Computed values

Compound	Symmetry	Method	Remark	Enthalpy of mixing ΔH_mix from the Cm end members Pb2SSe and Pb2TeSe [meV per atom]
Pb6TeS2Se3	Cm	WC	doubtful: it includes the strain energy of another functional's geometry	5.055